Formula, Symmetry, System, Method, Remark, Result
CrAsO4 (chromium arsenate), "Imma, no. 74", "(100) surface, terminated by 2 O (out of 3 O), with 2 O, Cr2As2, 2 O, 3 O and CrAsO2 beneath, from the bulk band edges", r²SCAN+U, -, valence band maximum below the vacuum level 7.49 eV
zinc-blende ZnS, F-43m, vacancy of S next to a vacancy of Zn, HSE06, -, "complex binding energy for EF = Ev + Eg/2 (> 0 is attractive) 2.28 eV; complex binding energy for n-type limit, EF = Ec (> 0 is attractive) 0.49 eV; complex binding energy for neutral pair from neutral constituents (> 0 is attractive) 3.79 eV"
PtYGe (001) surface, "Pnma, no. 62", "PtGe-terminated, with Y beneath", r2SCAN, -, work function φ 4.49 eV
Sc2RuAu, P4/mmm, "Sc migration by the interstitial mechanism, path: the easiest that leads in all three directions", r²SCAN on a learned potential's paths, -, Em (3D) 0.32 eV
Ti2Sr2As2OF2 (101) surface, "I4/mmm, no. 139", "As-terminated, with Ti beneath and, on the other side, F-terminated, with Sr beneath", r2SCAN, -, mean surface energy γ 1.10 J m-2; mean surface stress (fxx + fyy)/2 (tension positive) 0.5 N/m
GaAlN2, P3m1, "(10-11) surface, ending in Ga over N and, on the other side, ending in Al over N", r2SCAN, -, mean surface energy γ 3.32 J m-2; mean surface stress (fxx + fyy)/2 (tension positive) -0.1 N/m
PbBiO5As (001) surface, "C2/m, no. 12", "O-terminated, with As beneath, from the bulk band edges", r2SCAN, -, conduction band minimum below the vacuum level 5.04 eV
GeSeS, "P2₁/c, No. 14", Dy incorporated on the Ge sublattice, r²SCAN+rVV10 with HSE06 band edges, 4f levels left out, (1+/0) thermodynamic transition level above the valence band edge 0.85 eV; (1+/0) thermodynamic transition level below the conduction band edge 1.76 eV; (0/1−) thermodynamic transition level above the valence band edge 0.89 eV; (0/1−) thermodynamic transition level below the conduction band edge 1.73 eV